Computed values

## monolayer AlInS$_{3}$ in the α-In$_{2}$Se$_{3}$ structure with atomic sequence S–Al–S–In–S from bottom to top, polar phase with the 4-coordinated metal on the bottom, coherent switching at fixed cell from the state with the 4-fold metal below and 6-fold above, s: path length over all atoms
r²SCAN+rVV10 results
remark: not checked against measurements
electrostatic potential difference at s = 4.45 Å (top vacuum minus bottom vacuum): 1.78 V